Simulation summary

Compound  Space group  System  Theory  Remark  Result
isolated slab with 12 metal-atom layers built from bulk P21/c ZrO₂ in the (010) orientation  -  nothing adsorbed on either face  one-shot HSE06 on r²SCAN+rVV10 orbitals and geometries  not checked against measurements; the k-mesh can miss a band edge  ionisation energy (mean of both faces) 8.81 eV; electron affinity (mean of both faces) 3.71 eV; computed band gap (counting any surface states) 5.1 eV
gas-phase reaction between WOF₄ and CH₃ yielding WOF₃ and CH₃F by abstraction  -  -  ωB97M-V//ωB97X-D3(BJ)  this method missed its lab check on transition metals' reaction enthalpies; strong spin-orbit coupling is left out  reaction enthalpy at 298 K 65.0 kJ/mol; Gibbs energy of reaction at 100 °C and 1 bar 51.5 kJ/mol; Gibbs energy of reaction at 200 °C and 1 bar 48.8 kJ/mol; Gibbs energy of reaction at 300 °C and 1 bar 46.5 kJ/mol; Gibbs energy of reaction at 400 °C and 1 bar 44.5 kJ/mol
Au substituting for Si at the Σ5 (210)[001] symmetric tilt grain boundary in diamond-cubic Si  -  substituting on the most compressed Si site, charge 0, one solute atom per 0.99 nm²  r2SCAN  not checked against measurements  segregation energy from a substitutional site in bulk Si (negative if bound) -0.10 eV
a free-standing (112) film of 8 cation layers cut from tetragonal (P42/nmc) HfO2  -  indexed on a 3.6 × 3.6 × 5.2 Å cell, with 4 H2O taken up on each face per 36 Å² cell  r²SCAN+rVV10  not checked against measurements; it may have no barrier to the lower form; some molecules are loosely bound and turn easily; sensitive to the arrangement of H; only metastable; the k-mesh can miss a band edge  electron affinity (from the bulk band edge, mean of both faces) 1.13 eV
copper in place of an ruthenium atom in amorphous Ru₅₀Ta₅₀  -  site average  PBEsol on r²SCAN geometries  not checked against measurements; a learned potential made the glass; only 2 sites gave a value  substitution energy (against bulk Cu and bulk Ru) 0.32 eV
pristine C54 TiSi₂(001)  -  reacted XeF2 (split into Xe (on Ti) and 2 × F (on Ti)), adsorption density 0.64 nm⁻²  r²SCAN on r²SCAN+rVV10 geometries  the thin slab distorts; the surface is metastable, as it has a lower form; other products may be lower  work function with the adsorbate 4.34 eV
one Al atom on free-standing monolayer h-BN with a single B vacancy, at 2% biaxial tension  -  -  RPBE on r²SCAN+rVV10 geometries  the same calculation in r2SCAN+rVV10 missed its lab check; the saddle is unconfirmed  energy relative to the free atom (at the transition state for passing through) -10.19 eV; energy relative to an adatom on the pristine sheet (at the transition state for passing through) -10.22 eV
α-cristobalite SiO₂(101) surface with 4.9 single silanol groups per nm²  -  surface O atom (bonded to Si; accepting an H bond from N, accepting an H bond from O; level with the adsorbate-free surface's top heavy atom) beside reacted Nb(NtBu)(NEt2)3 (turned into C16H41N4Nb (with H2 from the slab, on O)), adsorption density 0.61 nm⁻²  r²SCAN ΔSCF on r²SCAN+rVV10 geometries  its lab check passed, but had no case like this; other products may be lower  core-level O 1s binding energy (from the vacuum level of the adsorbate-free surface, calibrated to one measured line) 535.06 eV; core-level O 1s binding-energy shift (relative to the substrate's own line) -2.92 eV; initial-state part of the O 1s shift (relative to the substrate's own line) -2.23 eV; final-state (screening) part of the O 1s shift (relative to the substrate's own line) -0.69 eV
β-Si3N4  P63/m  vacancy of N, on the N site with 3 Si neighbours at a mean 1.74 Å, net spin 1 μB at charge -2 and 0 μB at charge -3  DD-r²SCAN  a lower electronic state was found; such barriers missed their lab check, and real ones can be far lower  classical capture barrier from the configuration-coordinate curves (electron capture at charge -2) 0.01 eV; Marcus capture barrier (electron capture at charge -2) 0.01 eV
nitrogen substituting for oxygen in amorphous indium gallium zinc oxide (In:Ga:Zn = 1:1:2)  -  site average  HSE06 (relaxed in HSE06)  a learned potential made the glass; not checked against measurements, and a related check on crystals missed; the RPA puts such levels lower in energy  transition level below conduction band (+1/-1) 1.07 eV
Mo(110) (clean surface)  -  reaction MoO2Cl2 → MoO2Cl* + Cl* at a full inhibitor layer of methoxytrimethylsilane (bound by SiMe3(OMe) → SiC4H11O* + ½ H2; 2.6 per nm²), less one molecule per cell,, 1.54 nm² supercell, gas pressure 10 Pa  transition-state theory on r²SCAN+rVV10  not checked against measurements; the product can fall back, so it assumes a further step that takes 1 s; with estimated vibrations  log10 of the net rate per site in s⁻¹, ignoring competing reactions (250 °C) -0.3; log10 of the net rate per site in s⁻¹, ignoring competing reactions (400 °C) -0.2; log10 of the net rate per site in s⁻¹, ignoring competing reactions (550 °C) -0.2
Al-Re compound Al₆Re  Cmcm  point defect Re_{Al}, crystallographic position 8g, occupied by Al in the ideal crystal  r²SCAN + dilute-defect thermodynamics  not checked against measurements  effective formation energy at low temperature (stoichiometric crystal) 3.01 eV
reaction Ru(EtCp)* + O* → Ru* + cyclo[C(CH2CH3)(O)CHCHCHCH]* on Ru(0001)  -  -  optB88-vdW//rev-vdW-DF2  this method puts whole depositions too far uphill  reaction energy (each species adsorbed separately) 1.58 eV
neutral V atom interacting with a neutral Bi atom in vacuum  -  lowest electronic state found, relative to the separated-atom limit  scalar-relativistic r²SCAN  not checked against measurements  interaction energy (0.7 Å apart) 790.9 eV; interaction energy (0.8 Å apart) 476.8 eV; interaction energy (0.9 Å apart) 302.3 eV
reaction Al(CH3)3* → Al(CH3)2* + CH3* on Al/Ni-terminated NiAl(110) precovered with 1.2 acac per nm²  -  1.64 nm² cell, acac: acetylacetonate  optB88-vdW//rev-vdW-DF2  the same calculation in rev-vdW-DF2 missed its lab check on clean surfaces' barriers  activation barrier from the adsorbed reactant 0.23 eV; energy of the transition state relative to the gas-phase reactant -0.86 eV
reaction SiCl₃N(CH₃)₂* → N(CH₃)₂* + SiCl₃* on Ni-terminated δ-Ni₂Si(100) (axes b < a < c)  -  -  rev-vdW-DF2  DFT didn't follow the whole path  N-Si distance in the transition state (breaking bond) 2.39 Å; magnitude of the transition state's imaginary frequency (rigid slab) 252 cm-1; net Bader charge on the adsorbate in the transition state -0.41 e; zero-point correction to the forward barrier -0.09 eV
gas-phase dissociative ionization e⁻ + BMe(NEt2) → B(NEt2) + CH3⁺ + 2 e⁻  -  -  PBE0-D3(BJ)//ωB97X-D3(BJ)  not checked against measurements  thermochemical threshold energy at 0 K 13.13 eV
a-InGaZnO (In:Ga:Zn = 2:1:2)  -  O atom (bonded to 1 Ga and 3 Zn; 3.23 Å from the defect) at an O vacancy holding one H (charge +1; as H on metal; the missing O was bonded to 1 In, 1 Ga and 1 Zn; nearest metals Ga at 1.8 Å, Zn at 1.9 Å, In at 2.2 Å, In at 3.5 Å and Ga at 3.5 Å)  r2SCAN  not checked against measurements; a learned potential made the glass; without the cell's charged background, about 0.2 eV higher per unit of positive charge; with the core hole its sign may differ  initial-state O 1s binding-energy shift (relative to its element's mean in the defect-free film) 0.18 eV; initial-state O 1s binding-energy shift (relative to the same atom without the defect) 0.12 eV
beta-Ga2O3  C2/m  Fe on Ga's site, in its lowest form at each charge  r2SCAN  the supercell may bias an open shell's anisotropy; not checked against measurements  lowest principal value of the elastic dipole (positive if it expands the crystal) (charge 0) 1.9 eV; middle principal value of the elastic dipole (positive if it expands the crystal) (charge 0) 2.2 eV; highest principal value of the elastic dipole (positive if it expands the crystal) (charge 0) 2.2 eV
surface reaction Si₂H₆* + Br* → SiH₃SiH₂* + HBr* on the Si-terminated Mo₃Si(110) surface  -  -  rev-vdW-DF2  -  Si-H distance in the transition state (breaking bond) 4.47 Å; H-Br distance in the transition state (forming bond) 1.44 Å; magnitude of the transition state's imaginary frequency (rigid slab) 123 cm-1; net Bader charge on the adsorbate in the transition state -0.25 e; zero-point correction to the forward barrier -0.04 eV
AuTe₂Cl  Cmcm  at the r2SCAN equilibrium geometry, lattice constants ordered a < c < b  HSE06 + Boltzmann transport with a constant relaxation time  the same calculation in r2SCAN missed its lab check on Hall coefficients for a constant mean free path; without dispersion, so weakly bound layers or chains may lie too far apart; its Fermi surface is small, so slight doping could change this greatly; a component's sign depends on the scattering that is assumed; so anisotropic that a polycrystal's value can lie far from the mean; numerically unsure, as it hardly conducts in one direction  ordinary weak-field Hall coefficient at 295 K (negative if electron-like) (field along a) -471 ×10⁻¹⁰ m³/C; ordinary weak-field Hall coefficient at 295 K (negative if electron-like) (field along b) 1180 ×10⁻¹⁰ m³/C; ordinary weak-field Hall coefficient at 295 K (negative if electron-like) (field along c) 959 ×10⁻¹⁰ m³/C; ordinary weak-field Hall coefficient at 295 K (negative if electron-like) (averaged over directions) 557 ×10⁻¹⁰ m³/C
monolayer MoTe₂ with an adsorbed W_2 cluster  -  adsorption only, no surface reaction  PBEsol  the same calculation in r2SCAN+rVV10 missed its lab check; rests on an intact structure that is metastable against reacting with the surface  energy of the heaped or upright form less the flat-lying form 0.21 eV
symmetrical tilt grain boundary (303̄4)[12̄10] in hcp osmium  -  -  r2SCAN  not checked against measurements  work of separation 5.48 J/m²
vacant O site with 2 additional H near the a-SiO₂/a-InGaZnO₄ interface (model #2)  -  depth in a-SiO₂ = 0.5 Å, relative to interface 2  HSE06  one site in one model; includes a wider rearrangement of the stack; not checked against measurements  binding energy (positive if bound) relative to 2 free H atoms (charge +2 before and after) 6.65 eV; binding energy (positive if bound) relative to 2 free H atoms (Fermi level at the CBM of amorphous InGaZnO4) 6.60 eV